Calculated properties

At the r²SCAN+rVV10//rev-vdW-DF2 level, the reaction Co(CH3CH(CH2)NC(CH3)NCH(CH3)CH3)(iPr-amd)* → Co(iPr-amd)* + CH3CH(CH2)NC(CH3)NCH(CH3)CH3* on Co(0001) (iPr-amd: N,N'-diisopropylacetamidinate) (remark: this method puts whole depositions too far uphill; its magnetic state may differ from rev-vdW-DF2's) shows an energy of reaction with all species adsorbed separately of -0.30 eV.
According to rev-vdW-DF2, *SiClI3 → *SiClI2 + *I on CoSi2(111) (Si-terminated) (remark: not checked against measurements) has an energy of reaction with all species adsorbed separately of -1.41 eV.
According to optB88-vdW//rev-vdW-DF2, the reaction Ru(chd)* → Ru(cyclo[CH2CHCHCHCHCH])* + H* on Ru/Si-terminated CsCl-type RuSi(110) (chd: 1,3-cyclohexadiene) (remark: this method puts whole depositions too far uphill) has an energy of reaction with all species adsorbed separately of 0.16 eV.
According to RPBE//rev-vdW-DF2, bond scission in adsorbed AlH(N(CH3)2) giving the adsorbates Al(N(CH3)2) and H on NiAl(110) with mixed Al/Ni termination (remark: this method puts whole depositions too far uphill) has an energy of reaction with all species adsorbed separately of -0.27 eV.
According to r²SCAN+rVV10//rev-vdW-DF2, the reaction SiH(CH3)2* → Si(CH3)2* + H* on Ni(111) (remark: not checked against measurements) has an energy of reaction with all species adsorbed separately of -0.16 eV.
According to rev-vdW-DF2, scission of SiCl3CH3* into SiCl2CH3* and Cl* on Si-terminated MnP-type RhSi(011) (cell axes ordered b < a < c) (remark: not checked against measurements) has an energy of reaction with all species adsorbed separately of -1.10 eV.
At the r²SCAN+rVV10 level, the reaction Si-F + NH3 → Si-NH2 + HF of one molecule with one Si-F bond in fluorosilicate glass (SiOF) with 7 atomic percent fluorine (model composition Si36F8O68) (at one 1.58 Å bond picked for a low transition state, with the attacked Si bonded to F at 1.58, O at 1.60, O at 1.61 and O at 1.62 Å, and the leaving F to Si at 1.58 Å, the 2nd of 2 such) (remark: this method missed its lab check on reaction energies; the glass is a bond-switching model) shows an energy of reaction (referenced to the free gas and pristine glass, with the byproduct desorbed to the gas phase, negative when favorable) of 0.74 eV.
At the ωB97M-V//r²SCAN+rVV10 level, the reaction MoF6 → MoF5* + F* (with one of the surface's O pulled off it and onto the Mo in the product's settled form) on amorphous Ta2O5 with 4.7 OH per nm² (1.27 nm² cell) (remark: not checked against measurements; one patch of a glass that a learned potential made; the slab has a lower form) shows a reaction energy to the adsorbed products relative to the separated reactants (annealed surface) of -2.08 eV.
According to RPBE//rev-vdW-DF2, the elementary step CF2* + * → CF* + F* on Ir(111) (remark: not checked against measurements) has an energy of reaction with all species adsorbed separately of -0.56 eV.
According to RPBE//rev-vdW-DF2, the reaction Ru(Me-amd)* → Ru(CH3NC(CH3)NCH2)* + H* on Ru(10-15) (Me-amd: N,N'-dimethylacetamidinate) (remark: this method puts whole depositions too far uphill) has an energy of reaction with all species adsorbed separately of -0.41 eV.
According to RPBE//rev-vdW-DF2, the reaction Rh(acac)(cod)* → Rh(acac)* + cod* on Rh(211) (acac: acetylacetonate, cod: 1,5-cyclooctadiene) (remark: this method puts whole depositions too far uphill) has an energy of reaction with all species adsorbed separately of -1.19 eV.
According to HSE06-D3(BJ)//r²SCAN+rVV10, the reaction O-H* + Mo(NtBu)2(NMe2)2 → O-Mo(NtBu)2(NMe2)* + HNMe2 (first ligand exchange) on hydroxyl-covered α-Al2O3(0001) surface bearing 15.3 bridging OH groups nm⁻² (1.37 nm² cell) (remark: not checked against measurements; other bonds change too) has a net reaction energy including product desorption, from separated reactants to separated products of -1.72 eV and an E_rxn with the gaseous product still adsorbed, relative to the separated reactants of -0.76 eV.
At the optB88-vdW//r²SCAN+rVV10 level, the reaction O-H* + MoCl5 → O-MoCl4* + HCl at a full inhibitor layer of acetic acid (bound by AcOH + OH* → C2H3O2* + H2O; 5.6 per nm²), less one molecule per cell, on Cu2O(100) with a bridging OH density of 5.6 nm⁻², as a model of the native oxide on Cu (1.43 nm² cell) (remark: not checked against measurements; the separated products may be too high) shows a net reaction energy with reactants and products at infinite separation of -0.77 eV.
At the r²SCAN+rVV10//rev-vdW-DF2 level, the reaction Al(CH3CH(CH2)CH3)I2* → Al(CH3CH(CH2)CH3)I* + I* on Al-terminated θ-CuAl2(001) (remark: this method puts whole depositions too far uphill) shows an energy of reaction with all species adsorbed separately of -0.08 eV.
At the HSE06-D3(BJ)//r²SCAN+rVV10 level, the reaction Br* + H* → HBr(g) (recombinative desorption) at two bonded surface atoms (Ge-Br and Ge-H) on hydrogen-passivated silicon (110) surface outside the reaction site (1.25 nm² cell) (remark: not checked against measurements) shows an overall reaction energy, products separated of 2.40 eV, a ΔE_rxn (adsorbed products, before desorption) of 2.00 eV and a desorption energy of the gas-phase product of 0.40 eV.
At the HSE06-D3(BJ)//r²SCAN+rVV10 level, the reaction [C4H10O3P]H* + HfCl4 → [C4H10O3P]HfCl3* + HCl at a full inhibitor layer of butylphosphonic acid (bound by BuPO3H2 + OH* → PC4H10O3* + H2O; 3.4 per nm²), less one molecule per cell, on OH-terminated amorphous TiO2 (4.1 OH nm⁻²) (1.46 nm² cell) (remark: not checked against measurements; one patch of a glass that a learned potential made; the reference layer relaxed to a lower form) shows a ΔE, separated reactants → adsorbed products of -0.87 eV.
At the RPBE//rev-vdW-DF2 level, the reaction Ti(N(CH3)2)2CpN* → Ti(N(CH3)2)2(Cp)* + N* on N/Ti-terminated TiN(100) (remark: this method puts whole depositions too far uphill) shows an energy of reaction with all species adsorbed separately of 1.53 eV.
According to rev-vdW-DF2, the splitting of surface-bound SiClF into surface-bound SiF and one chlorine adatom on the nickel/silicon-terminated (010) face of NiSi (b the shortest axis, c the longest) (remark: not checked against measurements) has an energy of reaction with all species adsorbed separately of -0.30 eV.
At the rev-vdW-DF2//r²SCAN+rVV10 level, the etch step (*N)3SiF + CHF3(g) → (*N)2SiF2 + *N(CHF2) (CHF3 breaking the Si-N back bond) on amorphous Si3N4 surface with 4.3 F/nm² and 4.3 NH/nm² (at the Si that starts bonded to F at 1.58, N at 1.73, N at 1.77 and N at 1.80 Å, whose 1.73 Å bond breaks, 1.16 nm² cell) (remark: not checked against measurements; its edge-sharing tetrahedra may be unusually reactive; one patch of a glass that a learned potential made; one site of one small amorphous model; the surface is metastable, as it has a lower form) shows an E(product) − E(separated reactants) of 0.71 eV.
According to RPBE//r²SCAN+rVV10, the reaction H* + H* → H2(g) (recombinative desorption) at two neighbouring top atoms (Ga-H and Ga-H) on H-covered GaN(0001), with one Si atom in the nearest like top site that isn't bonded to the site (H on three top atoms in four, 1.05 nm² cell) (remark: not checked against measurements) has a ΔE_rxn (adsorbed products, before desorption) of 1.74 eV.
According to r²SCAN+rVV10, the reaction Si-C + NH3 → Si-NH2 + H-C of one molecule with one Si-C bond in amorphous organosilicate dielectric (SiCOH) with a CH2 bridge fraction of 0.25 (model composition Si32C16O48H32) (at one 1.86 Å bond picked for a low transition state, with the attacked Si bonded to 2 O and 2 C, and the leaving C to 2 H and 2 Si at angles of 105°, 106° and 126° to the bond) (remark: this method missed its lab check on reaction energies; the glass is a bond-switching model) has a product-state energy with the free molecule plus empty glass as the zero of energy (negative = more stable) of -0.44 eV.
At the optB88-vdW//r²SCAN+rVV10 level, the reaction [C5H9O2]* + Mo(CO)6 → [C5H9O2]Mo(CO)5* + CO at a full inhibitor layer of pivalic acid (bound by tBuCOOH + OH* → C5H9O2* + H2O; 2.8 per nm²), less one molecule per cell, on amorphous SiO2 with 4.1 OH per nm² (1.45 nm² cell) (remark: not checked against measurements; one patch of a glass that a learned potential made; the separated products may be too high; the slab has a lower form) shows a net reaction energy with reactants and products at infinite separation of 0.19 eV.
At the r²SCAN+rVV10//rev-vdW-DF2 level, AlF3(a) → AlF2(a) + F(a) on IrAl(110)-Al/Ir (remark: this method puts whole depositions too far uphill) shows an energy of reaction with all species adsorbed separately of 0.79 eV.
At the optB88-vdW//r²SCAN+rVV10 level, the reaction EtSH → SEt* + H* (by S-H scission; EtSH = ethanethiol) on bare W(110) (1.13 nm² cell) (remark: not checked against measurements) shows a ΔE, separated reactants → adsorbed products of -3.18 eV.